Simulation summary

NbAuS3 in #63, S_i^× defect, 30-atom supercell by r2SCAN meta-GGA → maximum atomic displacement in the host lattice 0.451 Å